We ran r²SCAN on CuAg2Sn4 [C2/m] and found that its Cu-site bond length averaged over the 8 nearest neighbours is 2.736 Å.
We ran GGA-PBEsol on CoCuAuAgSn4 [Cm] and found that its Cu-site bond length averaged over the 8 nearest neighbours is 2.676 Å.
When CuTa2W5 [Pm] is calculated with r²SCAN, the Cu-site bond length averaged over the 8 nearest neighbours is 2.751 Å.